Simulation summary

crystal, system, method, remark, Φn (P pointing away from the interface) [eV], Schottky barrier for electrons ΦBn (P toward the contact) [eV], p-type Schottky barrier with polarisation pointing away from the interface [eV], hole barrier height for polarization directed toward the interface [eV]
short-circuited RhAl/KNbO₃/RhAl (001) heterostructure with Rh-terminated RhAl and with KNbO₃ in the tetragonal P4mm phase, "tFE = 17 cation layers, NbO₂-terminated, RhAl (CsCl type) strained to the FE lattice, sharp interfaces, single domain", RPBE on r2SCAN+rVV10 geometries, "the same calculation in HSE06 missed its lab check; the electrode is strained by up to 5.6%; sensitive to the k-mesh; carriers spilled into the film in r2SCAN+rVV10, so barriers and fields reflect a pinned band edge, not the interface", -0.12, -0.46, 1.76, 2.10
tetragonal BaTiO₃(001) film (space group P4mm) between two short-circuited RuO₂-terminated SrRuO₃(001) electrodes, "BaO-terminated film of 17 cation planes under -2% biaxial strain, cubic perovskite SrRuO₃ electrodes coherently strained to the film, sharp interfaces, monodomain", PBEsol with a finer k-mesh on r2SCAN+rVV10 geometries, "the same calculation in HSE06 missed its lab check; sensitive to spin; carriers spilled into the film in r2SCAN+rVV10, so barriers and fields reflect a pinned band edge, not the interface", 0.99, -0.13, 0.85, 1.98
a shorted capacitor of polar (Pca21) Hf0.5Zr0.5O2 (111) between Au(111) electrodes, "6 cation planes thick, ordered alloy, fcc Au strained to fit the film, abrupt single-domain model, polarization counted from cubic fluorite", TASK on r2SCAN+rVV10 geometries, the same calculation in HSE06 missed its lab check; the electrode is strained by up to 7.2%; an electrode reconstructed, 3.00, 2.56, 2.33, 2.77
orthorhombic (Pca2_1) HfO₂(001) ferroelectric capacitor with Ta-terminated TaC(111) electrodes at zero bias, "8 cation monolayers, rocksalt TaC epitaxially strained to the ferroelectric, atomically sharp interfaces, monodomain, P referenced to the Fm-3m fluorite phase", PBEsol on r2SCAN+rVV10 geometries, the same calculation in HSE06 missed its lab check, 1.17, 1.74, 3.25, 2.69
"W/o-Hf₀.₅Zr₀.₅O₂/W stack in short circuit ((001)-oriented Pca2_1 film, (110)-oriented metal)", "film: ordered alloy of 8 cation planes, electrodes: bcc W strained to the film, interfaces: abrupt, single domain, P reference: cubic fluorite, added F at top interface: 1/2 per outermost cation, P direction: away from top interface", RPBE on r2SCAN+rVV10 geometries, the same calculation in HSE06 missed its lab check, 1.27, 1.69, 2.89, 2.47
Al(001)/P4mm-KNbO₃(001)/Al(001) junction in short circuit, "17 cation planes thick, ending in KO, fcc Al strained to fit the film, abrupt single-domain model", TASK on r2SCAN+rVV10 geometries, "the same calculation in HSE06 missed its lab check; an electrode reconstructed; sensitive to the k-mesh; carriers spilled into the film in r2SCAN+rVV10, so barriers and fields reflect a pinned band edge, not the interface", -0.14, -0.41, 2.57, 2.84
short-circuited Rh(111)/wurtzite ZnO(0001)/Rh(111) capacitor, "idealized single-domain stack with sharp interfaces, film of 8 cation planes, its in-plane lattice imposed on cubic close-packed Rh", HSE06 band edges on the r2SCAN+rVV10 line-up, "this method missed its lab check; carriers spilled into the film in r2SCAN+rVV10, so barriers and fields reflect a pinned band edge, not the interface", 0.09, 0.79, 2.46, 1.76
Rh(001)/P4mm-BaTiO₃(001)/Rh(001) junction in short circuit, "16 cation planes thick, ending in TiO2 below and BaO above, fcc Rh strained to fit the film, abrupt single-domain model, polarized toward the top interface", RPBE on r2SCAN+rVV10 geometries, the same calculation in HSE06 missed its lab check, 0.35, 0.66, 1.56, 1.25
tetragonal BaTiO₃(001) film (space group P4mm) between two short-circuited IrO₂-terminated SrIrO₃(001) electrodes, "single-domain BaO-terminated slab, 17 cation layers thick, cubic perovskite SrIrO₃ constrained to the slab's in-plane lattice, abrupt contacts", HSE06 band edges on the r2SCAN+rVV10 line-up, "this method missed its lab check; a band edge is near the Fermi level in r2SCAN+rVV10, so carriers may spill into the film", 1.37, 0.58, 1.93, 2.72
tetragonal PbTiO₃(001) film (space group P4mm) between two short-circuited RuO₂-terminated SrRuO₃(001) electrodes, "PbO-terminated film of 17 cation planes under -2% biaxial strain, cubic perovskite SrRuO₃ electrodes coherently strained to the film, sharp interfaces, monodomain", r2SCAN+rVV10, "the same calculation in HSE06 missed its lab check; sensitive to spin; carriers spilled into the film in r2SCAN+rVV10, so barriers and fields reflect a pinned band edge, not the interface", 1.56, -0.29, 0.49, 2.34
wurtzite Al₀.₆₇Sc₀.₃₃N(0001) capacitor with shorted TiN(001) electrodes, "film thickness 8 cation planes, less abundant cation ordered in zigzag chains, rock-salt-structured TiN strained in-plane to match the film, atomically sharp interfaces, single-domain state", PBEsol with a finer k-mesh on r2SCAN+rVV10 geometries, "the same calculation in HSE06 missed its lab check; the electrode is strained by up to 5.6%; a band edge is near the Fermi level in r2SCAN+rVV10, so carriers may spill into the film", 0.92, 0.02, 1.59, 2.49
a shorted capacitor of wurtzite AlN (0001) between SrO-ended SrRuO3(001) electrodes, "8 cation planes thick, cubic perovskite SrRuO3 strained to fit the film, abrupt single-domain model", LDA on r2SCAN+rVV10 geometries, "the same calculation in HSE06 missed its lab check; an electrode reconstructed; carriers spilled into the film in r2SCAN+rVV10, so barriers and fields reflect a pinned band edge, not the interface", 4.47, -0.04, -0.35, 4.17